- SrNi2As2 in I4/mmm, wavelength: 633, thickness: 10: PBEsol, for the best-conducting or the mean polarisation energy of the lowest-lying plasmon mode for the most conducting or the mean polarization 2.49 eV